Simulation summary

Crystal & Space group & Functional & Remark & Enthalpy of mixing ΔH$_{mix}$ from the P2/m end members HfZrPt$_2$S$_8$ and HfTiPt$_2$S$_8$ [meV per atom] \\
\hline
monoclinic ordered Hf$_{0.5}$Zr$_{0.25}$Ti$_{0.25}$PtS$_4$ & C2/m, No. 12 & HSE06+D3 & doubtful: the cell and its end members may not have kept one structure & -0.347 \\